Computed values

At the ωB97M-V/SMD//B3LYP-D4 with 12 explicit outer waters plus a DLPNO-CCSD(T) correction found without them level, the protolytic equilibrium [Au(C2HO4)(H2O)] ⇌ [Au(C2O4)(H2O)]⁻ + H⁺ in aqueous medium (ligand, in any protonation state: oxalate) (remark: the same calculation in ωB97M-V/SMD missed its lab check; the method's mean absolute error on like measurements is 1.9 log units) shows an acid ionization constant (pK_a) at 25 °C of 1.4. According to optB86b-vdW on r2SCAN geometries, Pt on C's site in Mo2C [Pbcn] (remark: not checked against measurements) has a Pt impurity formation energy, referenced to bulk Pt and diamond of 5.18 eV. According to r2SCAN+rVV10, Au/Ru(0001) (single adatom, 3% biaxial tensile strain) has an adatom–Ru bond length (shortest) at the most stable site of 2.68 Å, a height h at the preferred adsorption site, above the top atom of the clean surface of 2.13 Å, a QTAIM (Bader) charge at the minimum-energy site of -0.30 e, a magnitude of the Hirshfeld atomic spin population N↑ − N↓ of the adatom at the minimum-energy site of 0.00 μB and a ΔE(hcp − fcc) of -0.039 eV. According to ωB97X-D3(BJ), the oxidative addition RuH2(PF3)3(g) + SiH2Cl2(g) → RuH2(SiH2Cl)Cl(PF3)3(g) has a Hirshfeld charge q_Ru in reactant 1 of 0.06 e, a reacting Si-Cl bond distance in reactant 2 of 2.04 Å, a BO_Mayer(Si–Cl) of the reacting bond in reactant 2 of 1.18 and a Hirshfeld charge on Si in the second reactant of 0.35 e. At the RPBE//r2SCAN+rVV10 level, the etch step *Hf + *OH + HF(g) + HF(g) → *Hf-F + HF(g) + H2O(g) (HF turning OH into H2O, with a second HF as the proton's relay) on OH-covered amorphous HfO2 (6.7 nm⁻²) (surface area of 1.19 nm² per cell) (remark: not checked against measurements; a better way to the gas may need less; no saddle was found; one patch of a glass that a learned potential made; the barrier from the intact adsorbed state is unknown) shows an effective activation energy E_a,eff (largest uphill climb from any state to a later one, desorption included) of 0.83 eV. At the TASK on r2SCAN geometries level, Ge_N-doped cubic BN (F-43m) at 1.56% N-site occupancy (1.3×10^21 cm^-3) (neutral dopants in a periodic supercell, lattice constants fixed at the undoped r2SCAN values, 3m site symmetry, without SOC) (remark: not checked against measurements; another form is close in energy, and other methods may prefer it) shows a calculated band-centre energy of the second-lowest majority-spin gap-state band, referenced to the VBM of 1.85 eV, a calculated lowest energy of the second-lowest majority-spin impurity band in the forbidden gap, measured from the valence-band maximum of 1.70 eV, a calculated top of the second-lowest majority-spin impurity band in the gap above the valence band edge of 2.04 eV, a filling of the second-lowest spin-majority impurity band within the gap of 100 %, a localisation on Ge of the next-to-lowest majority-spin impurity band in the gap of 34 % and a fraction of the second-lowest majority-spin in-gap impurity band localized on the neighbors of Ge of 26 %. At the optB88-vdW on rev-vdW-DF2 geometries level, an ordered monolayer of the carboxylic acid C13H10O2 (R-COOH → RCOO* + ½ H2, R = biphenyl-4-yl) on bare Co(0001) (3.17 molecules per nm², 1 per cell) (remark: this kind of calculation missed its lab check; such changes were mostly too negative; noisy by about 0.05 eV) shows a work function difference (coated minus uncoated) of -1.27 eV. According to HSE06 on r2SCAN geometries, an O atom (bonded to 3 In; 3.17 Å from the defect) at an O vacancy holding two H (charge +2; as one H on metal and a hydroxyl; the missing O was bonded to 2 In and 2 Zn; nearest metals Zn at 1.9 Å, In at 2.4 Å, Zn at 2.7 Å, In at 2.7 Å and Zn at 3.1 Å) in indium zinc oxide (amorphous, 1 In per 2 Zn) (remark: such values missed their lab check; a learned potential made the glass) has a NQCC C_Q for ¹⁷O of 4.67 MHz. According to r2SCAN with HSE06 band edges, the point defect Ta_Ge in diamond-cubic Ge [Fd-3m] (remark: an unsure finite-size correction; spin-orbit coupling matters here, and is left out; less sure for a partly filled d or f shell; this method missed its lab check) has an ε(0/-1) − E_v of 0.31 eV and an E_c − ε(0/-1) of 0.45 eV. According to LAK on r2SCAN geometries, an O atom (bonded to 2 In, 1 Ga and 1 Zn; 3.53 Å from the defect) at interstitial H (charge -1; as a hydroxyl; nearest metals Ga at 2.4 Å, Ga at 2.8 Å, Zn at 2.8 Å, In at 2.9 Å and In at 3.1 Å) in amorphous indium gallium zinc oxide with an atomic ratio of In:Ga:Zn = 2:3:1 (remark: such values missed their lab check; a learned potential made the glass; it may ionize in a larger cell; metals trap two of the electrons, and in HSE06 such forms are almost never as stable as charge +1; includes a lasting rearrangement of the glass) has a NQCC C_Q for ¹⁷O of 3.26 MHz. According to r2SCAN-D4/SMD//B3LYP-D4, the aqueous cleavage of the Ge-Ge bond of Ge(OH)2-Ge on an edge of a ten-atom cage cut from germanium and capped with H, as on a (100) face (a cluster model of germanium) by water (extra explicit H2O: 3, medium: pure water, mechanism: direct with no adduct, not the lowest path found) (remark: this method missed its lab check; ωB97M-V's barriers for Ge and SiGe are far above those from measured etch rates) has a Gibbs energy of activation at 25 °C taken as the largest increase from the reactants or any preceding minimum of 115.2 kJ/mol. At the r2SCAN+rVV10 level, the band of the Si-N stretch of NH2 bonded to Si (mixed with the antisymmetric Si-N stretch of NH bonded to two Si; 3 modes per cell) at the reacting site after the step N-H* + N-Hf(NH2)3* → (N)2Hf(NH2)2* + NH3 (earlier: HfCl4 binds at N-H and loses Cl as HCl, then NH3 replaces the grafted group's Cl with NH2, releasing HCl (three times)) on β-Si3N4(0001) with 6.0 NH2 and 6.0 NH per nm² (1.5 nm² cell) (remark: such values missed their lab check in r2SCAN+rVV10; the product may have lower forms; less sure, as it couples to atoms that were held) shows a minimum harmonic wavenumber among the band's modes of 849 1/cm, an ω_harm (highest mode of the band) of 866 1/cm, a harmonic vibrational frequency for an electric field normal to the surface of 852 1/cm and an IR frequency in the harmonic approximation, with the E-field along the surface of 857 1/cm.